How well do first-principles methods describe K3Mn2O8 (R-3m)?

### Lattice constant c
| source | value | notes |
|---|---|---|
| r²SCAN | 21.17 Å | calculated |
| lab | 21.349 Å | hexagonal, Ba3(AsO4)2 type, X-ray diffraction |

### Lattice constant a
| source | value | notes |
|---|---|---|
| r²SCAN | 5.715 Å | calculated |
| lab | 5.772 Å | hexagonal, Ba3(AsO4)2 type, X-ray diffraction |